Computed values

Calculations on a 2D slab of PbZnSe<sub>2</sub> (double layer, 180° relative rotation, Se facing a hollow of the other layer) with rev-vdW-DF2 (remark: doubtful) yield a work function of 2.95 eV.

Calculations on MgZnSbN3 (Cm) (2 + 2 superlattice) with TASK yield an electron effective mass of 0.20 electron masses.

Calculations on cubic W<sub>3</sub>Au (Pm-3n, no. 223) with r²SCAN yield a density of 19.39 g/cm³, a mean distance to the nearest neighbour of 2.596 Å, a lattice constant a of 5.042 Å and a mean distance from W to its 14 nearest neighbours of 2.930 Å.

With GGA-PBEsol, we obtain for orthorhombic CoNiSi (Pnma, no. 62) a formation energy of -0.58 eV per atom.